Formula	Case	Method	Remark	non-dissociative adsorption energy (negative if bound) [eV]
β-Si3N4(0001) with 6.0 OH and 6.0 NH per nm²	MoF6 adsorbed, 1.50 nm² cell	r2SCAN+rVV10	not checked against measurements; includes a surface proton's move; the slab has a lower form	-0.77